First-principles data

## MoSSe, 2D sheet
DFT-PBEsol results
remark: without LO-TO splitting
highest zone-center phonon: 442 cm-1

## CoCu in P-6m2, #187, (10-10) in-plane biaxial strain of +2.25%
DFT (LDA) results
magnetic moment: 0.7 μB/atom